Compound & Symmetry & System & Method & Remark & Result \\
\hline
gas-phase dissociative ionization e⁻ + SiMe(NEt2) → SiMe + NEt2⁺ (rearranged) + 2 e⁻ & - & - & r2SCAN-D4//ωB97X-D3(BJ) & not checked against measurements & thermochemical threshold energy at 0 K 8.98 eV \\
disilicon dinitride oxide (Si$_2$N$_2$O) & Cmc2$_1$ & Al-vacancy pair ($\mathrm{Al_{Si}}$–$\mathrm{v_{N}}$), charge +1, spin 1/2, about C1 symmetry, nucleus: N with 3 Si at 1.69 to 1.75 Å, 3.23 Å from the atom with the most spin & DFT-HSE06 & this charge is never the stable one; not fully relaxed & net p spin on the atom (in its PAW sphere) 0.060 electrons \\
alpha-germanium & - & H on a lattice site, defect charge -3, off-center H resembling an interstitial next to a vacancy, scattering by free carriers excluded, 1e20 defects per cm³ & r2SCAN + T-matrix and Boltzmann transport & this method missed its lab check on dopants that give free carriers; rough, as its electronic state depends on the k-points; rough, as an atom is too loosely held to be harmonic; sensitive to a small gap between the defect's levels & lattice thermal conductivity at 200 K 26.6 W/(m K); lattice thermal conductivity at 400 K 17.7 W/(m K); lattice thermal conductivity at 600 K 13.6 W/(m K) \\
a-Al$_2$O$_3$ with a surface OH coverage of 7.2 per nm² & - & reaction O-H* + MoOF4 → O-MoOF3* + HF at a full inhibitor layer of acetic acid (bound by AcOH + OH* → C2H3O2* + H2O; 5.4 per nm²), less one molecule per cell,, 10 Pa gas pressure, 1.11 nm² cell & transition-state theory on optB88-vdW//r2SCAN+rVV10 & not checked against measurements; one patch of a glass that a learned potential made; the reference layer relaxed to a lower form; the slab has a lower form; with estimated vibrations & Arrhenius activation energy of the reaction from the adsorbed state (400 °C) 1.59 eV; log10 of the rate constant of the reaction from the adsorbed state in s⁻¹ (400 °C) 1.4; log10 of the reverse rate constant in s⁻¹ (400 °C) 9.0; log10 of the reaction probability per collision (400 °C) -9.2 \\
zincblende gallium antimonide & - & C atom occupying a Sb lattice site, q = -1, no scattering by free electrons or holes & r2SCAN + T-matrix and Boltzmann transport & this method missed its lab check on dopants that give free carriers; the defect's scattering is probably a little low & threshold defect concentration (lowering the lattice thermal conductivity at 300 K by 10%) 1.2e+19 cm⁻³; threshold defect concentration (lowering the lattice thermal conductivity at 300 K by 50%) 1.7e+20 cm⁻³ \\
gas-phase reaction Si(CH3)3(OCH(CH2N(CH3)2)(CH3)) → Si(CH3)3(OCH(CH2NCH3)(CH3)) + CH3 & - & - & ωB97M-V//PBE0-D3(BJ) & not checked against measurements & reaction enthalpy at 298 K 323.8 kJ/mol \\
rs-GaN with 4.17 cation% Zn and 4.17 cation% Zr & - & zero external stress, random alloy modelled by one Ga$_{44}$Zn$_2$Zr$_2$N$_{48}$ SQS & r2SCAN+rVV10 & not checked against measurements & lattice constant a 4.237 Å \\
gas-phase reaction [GaMe2(vinyl)]2 → 2 GaMe2(vinyl) & - & - & ωB97M-V//PBE0-D3(BJ) & not checked against measurements & dissociation enthalpy at 298 K 61.6 kJ/mol; Gibbs energy of reaction at 298 K and 1 bar -3 kJ/mol; Gibbs energy of reaction at 500 K and 1 bar -45 kJ/mol; Gibbs energy of reaction at 700 K and 1 bar -85 kJ/mol \\
2×1-reconstructed Ge(001), otherwise Cl-terminated & - & reaction H* + H* → H2(g) (recombinative desorption) at the two atoms of one dimer (Ge-H and Sn-H), surface cell area 2.56 nm² & RPBE//r2SCAN+rVV10 & not checked against measurements; the surface rearranged as it relaxed & reaction energy (to the separated products) 0.39 eV; reaction energy (to the adsorbed products, before desorption) 0.42 eV; desorption energy of the gaseous product -0.03 eV \\
free-standing (001) slab of polar orthorhombic (Pca21) HfO$_2$ with 2 cation layers & - & polar axis along c, F⁻ added to the positive face and F substituted for O on the negative face, 1 of each per 26 Å² cell, face polarity as cut & LDA on r2SCAN+rVV10 geometries & not checked against measurements; the film left that phase as it relaxed, and what it became depends on the search & excess energy per surface area (mean of both faces, relative to the crystal and free HF and H2O at 0 K) 1.021 J/m²; energy relative to the bulk monoclinic (P21/c) phase and free HF and H2O at 0 K 883.6 meV per cation; vacuum level at the polarization's positive face minus that at its negative face 0.92 eV \\
CuAl & C2/m & randomly placed Cu vacancies, 12.0 per 100 lattice sites, or 24% of the Cu sites & LDA on PBEsol geometries & - & density of states at the Fermi level 0.27 states/(eV atom) \\
MoCp2 adsorbed on Si-terminated tetragonal MoSi2(112) & - & - & optB88-vdW//rev-vdW-DF2 & the same calculation in rev-vdW-DF2 missed its lab check & formation energy (against Mo(s), CH4(g) and H2(g)) 10.13 eV \\
MgPd5P & P4/mmm & averaged over orientations, single crystal with fully diffuse surfaces & r2SCAN + spin-orbit coupling + a Boltzmann size-effect model & not checked against measurements; its bulk resistivity comes from a calculation that missed its lab check & thin-film resistivity at 295 K (5 nm thick) 30.5 μΩ cm; thin-film resistivity at 295 K (10 nm thick) 21.5 μΩ cm; thin-film resistivity at 295 K (20 nm thick) 16.5 μΩ cm; thin-film resistivity at 295 K (50 nm thick) 13.3 μΩ cm \\
Y/F co-substituted tetragonal HfO$_2$ of space group P42/nmc, with Y on 3.12% of cation sites and F on 1.56% of anion sites & - & zero external stress, random alloy modelled by one Hf$_{31}$YO$_{63}$F SQS & r2SCAN+rVV10 & not checked against measurements & shortest edge of the pseudocubic cell 5.058 Å; middle edge of the pseudocubic cell 5.058 Å; longest edge of the pseudocubic cell 5.187 Å \\
boron carbide (B$_4$C) & Cm & W interstitial & r2SCAN with HSE06 band edges & a lower state may be missing; spin-orbit coupling matters here, and is left out; less sure for a partly filled d or f shell; a charge may not be stable; the host's gap may be too narrow & transition level above valence band (+2/+1) 1.64 eV; transition level below conduction band (+2/+1) 2.16 eV; transition level above valence band (+1/0) 1.68 eV; transition level below conduction band (+1/0) 2.12 eV; transition level above valence band (-2/-3) 3.74 eV; transition level below conduction band (-2/-3) 0.06 eV \\
β-silicon nitride & - & vanadium atom occupying a Si lattice site & r2SCAN with HSE06 band edges & such peaks were too low in GaN; this method missed its lab check on levels & emission peak if radiative (hole capture at charge -1) 2.30 eV \\
polar orthorhombic (Pca21) HfO2 with Gd on 6.25% of the cation sites, Si on 3.12% of the cation sites and compensating vacancies on 1.56% of the O sites & - & stress-free, one quasi-random Hf29Gd2SiO63 cell, uniform polarization reversal with oxygen crossing the cation planes, through Pbcm & r2SCAN+rVV10 & - & mean travel of the anions relative to the cations 0.741 Å; effective charge of an anion over its travel -2.03 e \\
amorphous indium gallium zinc oxide with an atomic ratio of In:Ga:Zn = 4:1:1 & - & O atom (of a hydroxyl; neighbours Zn at 2.02 Å (which has 4 O), In at 2.25 Å (5 O), In at 2.40 Å (5 O); H at 0.992 Å; 0.99 Å from the defect) at interstitial H (charge +1; as a hydroxyl; nearest metals Zn at 2.5 Å, In at 2.6 Å, Ga at 2.6 Å, In at 2.7 Å and In at 3.0 Å), broadening = 1 eV, energy calibrated to expt. ZnO peak & LAK with a full core hole on r2SCAN geometries & such values missed their lab check; a learned potential made the glass & onset of the O K-edge absorption (where the cross-section reaches 0.25 Mb) 533.45 eV; centroid of the O K-edge absorption (over 528 to 548 eV) 539.16 eV; peak energy of the O K-edge absorption (1st of 2 peaks) 535.4 eV; peak energy of the O K-edge absorption (2nd of 2 peaks) 537.5 eV \\
H-terminated Si(100)-(2×1) with one H per dimer atom & - & reaction Si-H* + GaEt3 → Si-GaEt2* + C2H6 (ligand exchange on a hydrogen-ended surface), 1.18 nm² surface cell & HSE06-D3(BJ)//r2SCAN+rVV10 with a ωB97M-V cluster correction & not checked against measurements & adsorption energy before reaction (negative if bound) -0.72 eV; reaction energy (from the separated reactants to the separated products) -1.09 eV; reaction energy (from the separated reactants to the adsorbed products, before desorption) -1.35 eV; desorption energy of the gaseous product 0.26 eV \\
coincidence interface of B20 CoSi(001) with two sheets of graphene & - & 4:15 coincidence cell, 15° rotation, graphene strained 0.8% and -3% & r2SCAN+rVV10 & not checked against measurements; an idealized interface; the interface was relaxed in a higher electronic state; its electronic or magnetic state is unsure & work of cleaving inside the CoSi, leaving its interfacial layer attached 3.85 J/m² \\
amorphous In-Ga-Zn oxide (In:Ga:Zn = 3:1:2) & - & O atom (bonded to 1 In and 2 Ga; 2.89 Å from the defect) at an O vacancy (charge 0; the missing O was bonded to 1 In, 1 Ga and 2 Zn; nearest metals Ga at 1.7 Å, Zn at 1.8 Å, Zn at 1.9 Å, In at 2.6 Å and Ga at 3.3 Å) & DFT-r2SCAN & not checked against measurements; a learned potential made the glass; with the core hole its sign may differ & initial-state O 1s binding-energy shift (relative to its element's mean in the defect-free film) 0.25 eV; initial-state O 1s binding-energy shift (relative to the same atom without the defect) -0.02 eV \\
single Cs atom on freestanding monolayer h-BN with one N vacancy & - & - & HSE06+rVV10 on r2SCAN+rVV10 geometries & the same calculation in r2SCAN+rVV10 missed its lab check & binding energy (at its deepest site, against the free atom, positive if bound) 1.40 eV; energy relative to the free atom (at the transition state for passing through) 8.82 eV; energy relative to an adatom on the pristine sheet (at its deepest site) -1.12 eV; energy relative to an adatom on the pristine sheet (at the transition state for passing through) 9.10 eV \\
free-standing (010) slab of polar orthorhombic (Pca21) ZrO$_2$ with 6 cation layers & - & polar c axis, coverage of 1 H$_2$O per 27 Å² on each face & LDA on r2SCAN+rVV10 geometries & not checked against measurements; sensitive to the arrangement of H & magnitude of the difference between its faces' vacuum levels 0.00 eV \\
gas-phase reaction BH2(OiPr) → BH2(OH) + propene & - & - & CCSD(T)//PBE0-D3(BJ) & not checked against measurements & reaction enthalpy at 298 K 66.0 kJ/mol \\
BPSG with an atomic ratio B:P:Si = 3:2:14 (modeled as Si$_{28}$B$_6$P$_4$O$_{75}$) & - & one He atom, bottleneck ring of one model cell (7 Si, 1 B, 3 P, 11 O), center-to-nearest-atom distance 2.42 Å in the undisturbed glass, minimum contact distance 2.48 Å (He···O) & transition-state theory on r2SCAN+rVV10 & not checked against measurements; the glass is a bond-switching model; uncertain by an order of magnitude or more; a real film may be far more permeable & log10 of the permeability in mol/(m s Pa) (that cell's, dilute gas, 25 °C) -14.9; log10 of the permeability in mol/(m s Pa) (that cell's, dilute gas, 200 °C) -14.1; log10 of the permeability in mol/(m s Pa) (that cell's, dilute gas, 400 °C) -13.7; log10 of the permeability in mol/(m s Pa) (that cell's, dilute gas, 900 °C) -13.2 \\
CsCl-type RuAl(110) / L12 Al3Sc(111) junction & - & from bottom to top, interface supercell of 12:5 surface cells, strain no more than 1.6%, close-packed rows 19° off those of the crystal before & DFT-r2SCAN & an idealized interface & interlayer spacing (between the lower RuAl and the upper Al3Sc) 2.28 Å; shortest Al-Al distance (between the lower RuAl and the upper Al3Sc) 2.60 Å; shortest Al-Sc distance (between the lower RuAl and the upper Al3Sc) 2.71 Å; shortest Ru-Al distance (between the lower RuAl and the upper Al3Sc) 2.38 Å; shortest Ru-Sc distance (between the lower RuAl and the upper Al3Sc) 2.50 Å \\
vapor-phase SiH$_2$ insertion into a bond of VOCl$_3$ producing VO(SiH$_2$Cl)Cl$_2$ & - & - & transition-state theory with Eckart tunneling on ωB97M-V//ωB97X-D3(BJ) & this method missed its lab check on rates; overstated, as the saddle lies below the reactants; may be far slower at low pressure & log10 of the reaction probability per collision (100 °C, high-pressure limit) -1.0; log10 of the reaction probability per collision (200 °C, high-pressure limit) -1.7; log10 of the reaction probability per collision (300 °C, high-pressure limit) -2.1; log10 of the reaction probability per collision (400 °C, high-pressure limit) -2.4 \\
pristine Cu(111) & - & reaction C2H5S* → C2H5* + S* at a full inhibitor layer of ethanethiol (bound by EtSH → C2H5S* + ½ H2; 6.1 per nm²), 1.48 nm² surface unit cell & RPBE//r2SCAN+rVV10 & r2SCAN+rVV10 missed its lab check on layers' densities and losses; a higher saddle may lie on the way; a surface atom is also pulled from its site & activation barrier 1.17 eV \\
reaction of the SiO$_2$ model cluster Si(OH)$_2$F-OSiH$_3$ with two molecules of HF in water that breaks the Si–O bond & - & associative route in 1 M pre-associated etchant with 3 extra explicit solvent waters & ωB97M-V/SMD//B3LYP-D4 & this method missed its lab check & Gibbs energy of the reactant complex relative to the separated reactants (25 °C) 19.4 kJ/mol; Gibbs energy of the first transition state relative to the separated reactants (Si-F forms and 4 H transfers, 25 °C) 44.7 kJ/mol; Gibbs energy of the first intermediate relative to the separated reactants (adduct, 25 °C) 16.7 kJ/mol; Gibbs energy of the second transition state relative to the separated reactants (2 H transfers, 25 °C) 21.6 kJ/mol; Gibbs energy of the second intermediate relative to the separated reactants (adduct, 25 °C) 19.9 kJ/mol; Gibbs energy of the third transition state relative to the separated reactants (Si-O breaks and H transfer, 25 °C) 46.9 kJ/mol \\
wurtzite zinc oxide & P6$_3$mc & Cl atom occupying an O lattice site, each chemical potential set to the energy per atom of the pure element & rev-vdW-DF2 with HSE06 band edges & not converged with the cell's size; not checked against measurements & formation energy with Fermi level in mid gap 0.88 eV; most stable charge with Fermi level in mid gap 1 e \\
bixbyite indium(III) oxide & Ia-3 & F-vacancy pair ($\mathrm{F_{O}}$–$\mathrm{v_{In}}$), charge -1, spin 1/2, on the In site with 6 O at a mean 2.19 Å, about C1 symmetry, nucleus: O with 4 In at 2.17 to 2.26 Å, 2.66 Å from the atom with the most spin & r2SCAN on HSE06 geometries & this charge is never the stable one & quadrupole coupling eQVzz/h of ¹⁷O -0.92 MHz; net spin on the atom (in its Voronoi cell) 0.085 electrons \\
TaN & P-6m2 & Ru migration by the vacancy mechanism, on Ta's site, paired with a vacancy of Ta & RPBE on r2SCAN geometries & the same calculation in r2SCAN missed its lab check & activation energy of diffusion at a fixed vacancy concentration 2.31 eV \\